Simulation summary

Task: estimate the r2SCAN+SOC result for Al<sub>5</sub>RhLa (space group P4/mmm, #123).
Answer: density of states within about 0.4 eV of the Fermi energy 0.270 states/eV per atom

Q: What does r2SCAN+D3(BJ)-ATM give for ZnIr<sub>4</sub>Ca<sub>2</sub>Ge<sub>3</sub> (space group C222, #21)?
A: The density of states within about 0.4 eV of the Fermi energy is 0.352 states/eV per atom.

Task: estimate the SOGGA result for sulfur at the tellurium position (S<sub>Te</sub>) (site 2 of 7) in Pd<sub>3</sub>HfTe<sub>7</sub>Se (space group P3m1, #156) (1 in 21).
Answer: density of states within about 0.4 eV of the Fermi energy 0.444 states/eV per atom

Q: What does rev-vdW-DF2 give for magnesium at the niobium position (Mg<sub>Nb</sub>) in C15 Cr<sub>2</sub>Nb (1 in 8)?
A: The density of states within about 0.4 eV of the Fermi energy is 0.927 states/eV per atom.

Q: What does HSE06 hybrid DFT give for a neutral C vacancy (site 3 of 5) in TaNbC2 (space group P-1) (32-atom cell)?
A: The density of states within about 0.4 eV of the Fermi energy is 0.300 states/eV per atom.

Task: estimate the TM result for a neutral hydrogen interstitial defect (H<sub>i</sub>) in AgPt<sub>5</sub>Si (space group P4/mmm, #123) (28-atom cell).
Answer: density of states within about 0.4 eV of the Fermi energy 0.678 states/eV per atom

Task: estimate the WC result for cadmium at the zinc position (Cd<sub>Zn</sub>) (8-fold site) in AlZn<sub>3</sub>Ag<sub>4</sub>Ca<sub>2</sub> (space group C222, #21) (1 in 9) (remark: doubtful).
Answer: density of states within about 0.4 eV of the Fermi energy 0.414 states/eV per atom

Task: estimate the HSE06 hybrid DFT result for the neutral rhodium self-interstitial (Rh<sub>i</sub>) in Al<sub>6</sub>RhBa (space group P4/mmm, #123) (32-atom cell).
Answer: density of states within about 0.4 eV of the Fermi energy 0.328 states/eV per atom